Within rev-vdW-DF2//r²SCAN+rVV10, the reaction Y-O-H* + SiMe3(NMe2) → Y-O-SiMe3* + HNMe2 (next cycle's ligand exchange; following O-H* + YCp3 → O-Y(C5H5)2* + CpH and then O-Y(C5H5)2* + H2O → O-Y(C5H5)(OH)* + CpH and then O-Y(C5H5)(OH)* + H2O → O-Y(OH)2* + CpH; the grafted Y is bonded to three O and one OH of the surface) on α-cristobalite SiO2(101) with 4.9 single silanols per nm² (1.63 nm² cell) (remark: r2SCAN+rVV10 missed its lab check on barriers; a barrierless path may exist; a surface group had already gained or lost an atom, unlike in the equation; the reference surface relaxed to a lower form; the starting fragment isn't quite the equation's) is found to have an energy barrier relative to the adsorbed reactants of 1.40 eV, a relative energy of the TS (separated reactants = 0) of 0.58 eV, an E<sub>a</sub>,rev (from adsorbed products) of 1.73 eV and an overall barrier height including desorption, max(E<sub>j</sub> − E<sub>i</sub>) over all states i and later states j of 1.40 eV.

The etch step (*N)2(*NH)SiF + FNO(g) → (*N)2SiF2 + *NH(NO) (FNO breaking the Si-N back bond (to *NH)) on β-Si3N4(0001) with 6.0 F and 6.0 NH per nm² (1.50 nm² cell) was studied in HSE06-D3(BJ)//r²SCAN+rVV10 with a ωB97M-V cluster correction (remark: r2SCAN+rVV10 missed its lab check on barriers; a lower path may exist), where its activation barrier relative to the adsorbed reactants equals 1.58 eV, its relative TS energy (separated reactants = 0) equals 1.32 eV, its reverse barrier equals 0.53 eV and its overall activation energy (maximum energy increase from any state to any subsequent state) equals 1.58 eV.